Calculated properties

| Crystal | Case | Functional | Interatomic distance R(Sn-C) of the cleaving bond [Å] | Sn–C Mayer BO (bond being broken) | Interatomic distance R(H-Cl) of the cleaving bond [Å] | H–Cl Mayer BO (bond being broken) | Length of the developing tin–chlorine bond [Å] | Mayer bond order between the bond-forming Sn and Cl atoms |
|---|---|---|---|---|---|---|---|---|
| first-order saddle point on the gas-phase protolysis pathway from Sn(CH3)4 + HCl to Sn(CH3)3Cl + CH4 | on the singlet surface | ωB97X-D3(BJ) | 2.34 | 0.61 | 1.64 | 0.45 | 3.03 | 0.27 |